Calculated properties

LaRuIrAsP [C222] / HSE06 / density of states within about 0.4 eV of the Fermi energy 0.343 states/eV per atom
In$_2$Sc$_3$Ga$_2$As$_7$ [I4mm] / r²SCAN / formation enthalpy -0.67 eV/atom
PrSeCl [P4/nmm] / r²SCAN / total magnetic moment per atom 0.67 μ_B/atom
Co4PdPt3 [P-6m2] / OFR2 / density of states within about 0.2 eV of the Fermi energy 0.950 states/eV per atom / near-E$_F$ spin polarization -65.37 % / largest local magnetic moment (spin contribution) 1.965 Bohr magnetons